[SevenNet-l3i5 (machine-learned potential)] LaYSc2O6 in #156: lowest q = 0 optical phonon frequency ν_opt (minus sign if imaginary) = 65.32 1/cm
[PBE] NaSnSb in P4/nmm (remark: doubtful): lowest q = 0 optical phonon frequency ν_opt (minus sign if imaginary) = 23.39 1/cm